{"compound": "amorphous multicomponent oxide with In, Ga and Zn cations in a mole ratio of 2:1:2", "system": "O atom (bonded to 2 In and 2 Zn; 3.67 Å from the defect) (the higher in coupling of 2 such) at interstitial H (charge -1; as H on metal; nearest metals Zn at 1.6 Å, In at 2.0 Å, Zn at 2.8 Å, Zn at 3.5 Å and Zn at 3.6 Å)", "method": "LAK on r2SCAN geometries", "remark": "such values missed their lab check; a learned potential made the glass; usually not the lowest form at this charge", "quadrupole coupling C_Q of ¹⁷O [MHz]": 3.35}
{"compound": "beta-Ga₂O₃", "space_group": "C2/m", "system": "gallium-site technetium, in its lowest form at each charge", "method": "r2SCAN meta-GGA", "remark": "not checked against measurements", "relaxation volume (charge 0) [Å³]": 5.0}